DFT results

InTe, sheet, two layers, turned 180°, Te over In / PBE+D3(BJ) / interlayer binding energy of the bilayer 0.298 J/m2
Cu6PdRhN2 (copper palladium rhodium nitride) [P4/mmm], 1 + 1 superlattice / LDA (remark: doubtful) / electronic DOS in a window of about ±0.4 eV centered on the Fermi energy 0.402 states/eV per atom
intermetallic Mo6IrPt [Pm-3], 1 + 1 superlattice / GGA-PBE / density ρ 12.78 g/cm3 / average nearest-neighbor distance ⟨dNN⟩ 2.565 angstrom / lattice constant a 5.001 angstrom / average distance between Pt and its 12 nearest neighbours 2.799 angstrom / average distance between Ir and its 12 nearest neighbours 2.793 angstrom
Hg2MgZnSe2Te2 [Pmm2], 2 + 2 superlattice / GGA-PBE / volume per atom 31 A^3/atom
Cr2S2Se, 2D slab, two layers, parallel, S over S / PBE+D3(BJ) / net magnetization 0.9 Bohr magnetons per atom
WSeTe, sheet, two layers, turned 180°, Te over Se / optB88-vdW / interlayer binding energy of the bilayer 0.274 J/m2
tungsten(IV) telluride, 2D slab, two layers, parallel, Te over a hollow / HSE (remark: doubtful) / ionization potential 5.0 eV
Ca4P2O [I4/mmm] / GGA-PBEsol / theoretical band gap 1.1 eV
In2Al2As3Sb [C2] / PET-MAD-S 1.6 (machine-learned potential) / volume per atom 27 A^3/atom
AlGaNP [Pm], 2 + 2 superlattice / GGA-PBE / volume per atom 16 A^3/atom
intermetallic CuAgIn5Sn [P4mm], 1 + 1 superlattice / r²SCAN / volume per atom 23 A^3/atom
α-nickel sulphide [P63/mmc] / GGA-PBE / formation energy from the elements -0.3 eV atom⁻¹ [experiment: formation enthalpy -92.8 kJ/mol, or -0.481 eV/atom (NiAs type, 298 K)]
WHfO4 (tungsten hafnium oxide) [Cmmm] / GGA-PBE / theoretical band gap 0.0 eV
TiSSe, sheet, two layers, parallel, Se over S / r²SCAN / electronic DOS in a window of about ±0.2 eV centered on the Fermi energy 0.190 states/eV per atom
moly disulfide, 2D slab, two layers, turned 180°, S over S / HSE03 / ionization potential 6.0 eV
ZnSiS3 [Cc] / GGA-PBE (remark: doubtful) / hole effective mass (harmonic mean over directions) 1.408 m₀
molybdenum(IV) telluride, 2D slab, two layers, turned 180°, Te over a hollow / rev-vdW-DF2 / interlayer binding energy of the bilayer 0.299 J/m2
AlGaN2 [P3m1], 4 + 4 superlattice / GGA-PBEsol / density ρ 4.738 g/cm3 / average nearest-neighbor distance ⟨dNN⟩ 1.913 angstrom / lattice constant a 3.149 angstrom / c lattice constant 20.36 angstrom / average distance between Ga and its 4 nearest neighbours 1.938 angstrom / average distance between Al and its 4 nearest neighbours 1.906 angstrom
intermetallic Hf6AlSn [Pm-3] / rSCAN / electronic DOS in a window of about ±0.4 eV centered on the Fermi energy 1.036 states/eV per atom
niobium(IV) sulfide, 2D slab, two layers, turned 180°, S over Nb / GGA-PBE / WF 6.2 eV
Sn2Ge2SSe3 [Pm], 4 + 4 superlattice / rev-vdW-DF2 / theoretical band gap 0.5 eV
YAl2Si2 [P-3m1] / GGA-PBEsol / formation energy from the elements -0.4 eV atom⁻¹
FeMnB2 (iron manganese boride) [Pmc21] / optB88-vdW / theoretical band gap 0.0 eV
intermetallic CuAuAgIn [P4/mmm], 1 + 1 superlattice / PET-MAD-S 1.6 (machine-learned potential) / formation energy from the elements 0.0 eV atom⁻¹
CdMg3S4 [Cm] / TPSS / volume per atom 24 A^3/atom
CdHgZn2Te4 [P3m1], 1 + 1 superlattice / GGA-PBE / hole effective mass (harmonic mean over directions) 0.130 m₀
WSTe, 2D slab, two layers, parallel, S over Te / PET-OMat-S+D3(BJ) (machine-learned potential) / interlayer binding energy of the bilayer 0.408 J/m2
In2GaSe4 (indium gallium selenide), 2D slab, two layers, parallel, Se over In / PBE+D3(BJ) / lattice constant a 4.081 angstrom / average nearest-neighbor distance ⟨dNN⟩ 2.584 angstrom / vertical distance between the top and bottom atoms 23.60 angstrom / centre-to-centre interlayer spacing 13.29 angstrom
intermetallic InSn [P3m1], 2 + 2 superlattice / r²SCAN / volume per atom 27 A^3/atom
SnSSe, 2D slab, two layers, parallel, S over Se / PBE+D3(BJ) (remark: doubtful) / EA 5.0 eV
molybdenum(IV) selenide, 2D slab, two layers, turned 180°, Se over Se / LDA / ionization potential 5.4 eV
PbSiC2 [P63mc] / PBE+D3(BJ) / average electron effective mass 0.29 m₀